1. CuVSe2 (R-3m), constrained to the NaVSe2 lattice: DFT-PBEsol Fermi-level density of states 1.199 states/eV per atom, average Fermi velocity 1.380 10⁵ m/s, spin polarisation of the electronic states near the Fermi level 98.10 %, maximum atom-resolved spin moment 1.950 μ_B
2. MgBi2SnO6 (Cm): DFT-PBE ⟨dNN⟩ (Mg site, 3-fold coordination) 2.015 Å